Calculated properties

formula	space group	case	functional	remark	result
titanium niobium aluminum nitride (TiNbAlN)	#187	neutral Ti self-interstitial, periodic cell with 32 atoms	HSE06	-	density of states within about 0.4 eV of the Fermi energy 0.383 states/eV per atom
scandium copper silicide (ScCu$_2$Si)	#63	-	HSE06	-	density of states within about 0.2 eV of the Fermi energy 0.292 states/eV per atom
MgRh4Ge6	I-42m	neutral Rh vacancy, 33-atom cell, from the pure elements	HSE06	doubtful: it includes the strain energy of another functional's geometry	defect formation energy 3.3 eV
BaZn$_2$Al intermetallic	#166	neutral Al vacancy, 32-atom cell, μ$_i$ = μ$_i$(pure element)	MACE-MPA-0 (machine-learned potential)	-	defect formation energy 0.9 eV
LuSn2	Cmcm	(001) surface, 4.3 Å film	r²SCAN+SOC	-	E$_{vac}$ − E$_F$ 3.7 eV
Rh$_5$CoAl$_4$ intermetallic	-	(110)-cut slab, thickness ~8 Å, Ni replacing the outermost Al atoms	PBEsol	-	net spin moment 0.5 μ_B/atom
thortveitite-type scandium pyrogermanate (1 1 0) surface	#12	5.1 Å thin film	HSEsol	-	ionization energy 8.3 eV
gallium aluminum nitride (Ga$_2$Al$_5$N$_7$)	#12	(0 0 1) facet, 12.8 Å thin film	HSE12s	-	theoretical lowest direct band-gap energy E$_{dir}$ 3.023 eV
AsP$_3$	#160	neutral As vacancy, periodic cell with 64 atoms	rVV10	-	average nearest-neighbor outward relaxation at the defect site -0.070 angstrom; largest host-atom relaxation distance 0.151 angstrom
hafnium telluride (Hf$_5$Te$_4$)	#87	-	HSEsol	-	density of states within about 0.4 eV of the Fermi energy 0.426 states/eV per atom
yttrium rhodium aluminum germanide (Y$_2$RhAl$_4$Ge$_2$)	#139	(1 0 0) facet, 4.2 Å thin film	HSE06	-	theoretical band gap 0.0 eV
Sr$_4$SiGeO$_8$	#7	-	PBEsol	-	E$_f$ -2.9 eV/atom
InGaNAs	R3m	(11-20) surface, 7.4 Å film	LDA	doubtful: it includes the strain energy of another functional's geometry	surface energy σ 0.4 J/m2
MgAu$_2$Zn intermetallic	#71	-	PBEsol	-	density of states within about 0.4 eV of the Fermi energy 0.242 states/eV per atom
indium gallium aluminum arsenide (InGa$_5$Al$_2$As$_8$)	#160	Pb incorporated on the Al sublattice (site 1 of 2), 1/6 substitution	r²SCAN	-	a 4.075 angstrom; unit cell dimension c 79.87 angstrom; ⟨d$_{NN}$⟩ (dopant site, 4-fold coordination) 2.756 angstrom; relative change in volume per atom 1.943 %
Y$_5$Pd$_4$In intermetallic	#123	(1 0 1) facet, 13.7 Å thin film	PET-OMAD-S (machine-learned potential)	-	surface energy σ 1.4 J/m2
Sc4RhPd2Au	R-3m	neutral Rh vacancy, 32-atom cell	PBEsol	-	density of states within about 0.4 eV of the Fermi energy 0.723 states/eV per atom
In$_2$Ga$_2$AsSb$_3$	#38	Sn incorporated on the Ga sublattice (next to 4 Sb), Sn doping level: 12.5%	HSE06	-	theoretical ε(lowest unoccupied) − ε(highest occupied) 0.000 eV
WSeTe	#59	ultrathin sheet, thickness of 2 layers	rVV10	-	cleavage energy E$_{cl}$ 0.5 J/m2
rubidium copper iodide (RbCu$_2$I$_3$)	#62	-	HSE06	-	theoretical band gap 3.4 eV
CoCu intermetallic	#166	(10$\bar{1}$1) facet, 8.5 Å thin film	HISS	-	theoretical band gap 0.0 eV
Pt2AuZn3	P4/mmm	(110) surface, 8.0 Å film	r²SCAN	-	E$_{vac}$ − E$_F$ 4.8 eV
Ti3GaC	Pm-3m	-	PBEsol	-	density of states within about 0.4 eV of the Fermi energy 0.651 states/eV per atom
K3B6O10Br	R3m	Rb substituting for K, 1 in 6	PBEsol	-	theoretical width of the largest electronic gap close to E$_F$ 5.188 eV; theoretical ε(lowest unoccupied) − ε(highest occupied) 5.188 eV